First-principles data

| compound | symmetry | system | method | remark | result |
|---|---|---|---|---|---|
| C3 Ca3 Ir1 N3 | P63/m | - | DFT (r2SCAN) | - | zz component of the Ir electric-field-gradient tensor in its principal axis system 28.9 ×10²¹ V/m²; asymmetry parameter η of the Ir EFG tensor 0.00 |
| Zn5SeS4 | P3m1 | holes | r2SCAN + spin-orbit coupling | - | maximum PF/τ at 300 K 2.3 ×10¹⁰ W/(m K² s); maximum PF/τ at 600 K 7.8 ×10¹⁰ W/(m K² s); maximum PF/τ at 900 K 14 ×10¹⁰ W/(m K² s) |
| Cu1 In3 P2 Te2 | P-4m2 | H in an interstitial position | hybrid DFT (HSE06) | - | transition level ε(+/-) measured from the VBM 0.51 eV; transition level ε(+/-) measured down from the CBM 0.29 eV |
| NbO2I | Pnma | - | r2SCAN + spin-orbit coupling | The undoped crystal's own electrons and holes change the coefficient by 10 μV/K or more up to 10¹⁸ per cm³ at 900 K, and the second set's often at heavier doping and lower temperature too. Those values hang on the gap, and on giving electrons and holes the same relaxation time. r2SCAN usually makes a gap too narrow. HSE06 gives these bands a gap of 1.67 eV | intrinsic Seebeck coefficient along the a axis at 900 K 415 μV K⁻¹; Seebeck tensor component S_cc at 600 K without doping -2 μV K⁻¹; Seebeck tensor component S_cc at 900 K without doping 2 μV K⁻¹ |
| Co1 Ir1 Ni2 Rh1 | P21/m | Ir-193 Moessbauer spectrometry | DFT (r2SCAN) | - | Ir quadrupole splitting 0.74 mm/s; zz component of the Ir electric-field-gradient tensor in its principal axis system 4.76 ×10²¹ V/m²; asymmetry parameter η of the Ir EFG tensor 0.20 |
| ordered Mg0.75Cd0.125Zn0.125O | P4/mmm | Li atom occupying a Cd lattice site, at the allowed chemical potentials that minimize its formation energy | r2SCAN with HSE06 band edges | Its formation energy is below zero at every Fermi level, so either the crystal takes up this defect in bulk, or a competing phase that would limit it isn't listed | formation energy E_f of the defect with charge 0 for a Fermi level at the top of the valence band -0.46 eV; formation energy E_f of the defect with charge -1 for a Fermi level at the top of the valence band -0.42 eV |
| Bi4 Ge1 Te7 | P-3m1 | - | HSE06 + spin-orbit coupling | - | intrinsic Seebeck coefficient along the a axis at 600 K 0 μV K⁻¹; intrinsic Seebeck coefficient along the a axis at 900 K -10 μV K⁻¹; Seebeck tensor component S_cc at 300 K without doping 146 μV K⁻¹; Seebeck tensor component S_cc at 600 K without doping 299 μV K⁻¹; Seebeck tensor component S_cc at 900 K without doping 260 μV K⁻¹ |
| Ba2ZrSnO6 | Fm-3m | electrons | HSE06 + spin-orbit coupling | - | S (300 K, doping 1e+18 cm⁻³) -485 μV K⁻¹; S (300 K, doping 1e+19 cm⁻³) -290 μV K⁻¹; S (300 K, doping 1e+20 cm⁻³) -118 μV K⁻¹; S (300 K, doping 1e+21 cm⁻³) -43 μV K⁻¹ |
| Ba3 O9 Sc2 Te1 | P63mc | - | DFT (r2SCAN) | - | Fröhlich α (holes) 4.62; polaronic binding energy of a hole 263 meV; hole-polaron mass m_pol 7.9 m_0 |
| Ge1 Ir1 La1 | P63/mmc | - | DFT (r2SCAN) | - | absolute value of the nuclear quadrupole coupling constant of iridium 555 MHz; highest Ir NQR frequency 277 MHz |
| Ir1 Ni1 W1 | Imm2 | - | DFT (r2SCAN) | - | zz component of the Ir electric-field-gradient tensor in its principal axis system 10.5 ×10²¹ V/m²; asymmetry parameter η of the Ir EFG tensor 0.23; absolute value of the nuclear quadrupole coupling constant of iridium 207 MHz; highest Ir NQR frequency 104 MHz |
| Br6 Pa1 Sc1 | C2/m | - | r2SCAN+rVV10 shifted to the HSE06 gap | - | optical absorption coefficient for vertical transitions at a wavelength of 589 nm 10 per μm |
| LaCeCu2O2S2 | P4mm | - | DFT (r2SCAN) | - | zz component of the La electric-field-gradient tensor in its principal axis system 5.03 ×10²¹ V/m²; asymmetry parameter η of the La EFG tensor 0.14; absolute value of the nuclear quadrupole coupling constant of lanthanum 25.0 MHz; highest La NQR frequency 5.35 MHz; zz component of the Cu electric-field-gradient tensor in its principal axis system 0.81 ×10²¹ V/m²; asymmetry parameter η of the Cu EFG tensor 0.58 |
| Ir1 Ru1 Sc4 | P4/mmm | - | DFT (r2SCAN) | - | absolute value of the nuclear quadrupole coupling constant of iridium 100 MHz; highest Ir NQR frequency 50.0 MHz |
| Al4 Au1 Ba2 Ga3 | P-4m2 | - | DFT (r2SCAN) | - | absolute value of the nuclear quadrupole coupling constant of gold 181 MHz; highest Au NQR frequency 90.7 MHz |
| cubic Ti3AlN(110) covered by cubic Bi2Ir2O7(110) | - | - | r2SCAN+rVV10 | the work of separation and contact potential missed their lab checks | work function of Bi2Ir2O7 minus that of Ti3AlN 0.79 eV |